Simulation summary

* gamma-Ba$_4$Ta$_2$O$_9$ [P6$_3$/m, no. 176]: r2SCAN+rVV10 computed bandgap energy 4.52 eV
* Hf$_2$TiSSe$_5$ [P3m1, no. 156], +1.5% (0001) biaxial strain: r²SCAN computed bandgap energy 0.33 eV
* YSc$_2$As$_3$ [I4/mmm, no. 139]: HSE06 computed bandgap energy 0.00 eV
* Hf7Mo [I4/mmm]: PBEsol+DMFT computed bandgap energy 0.00 eV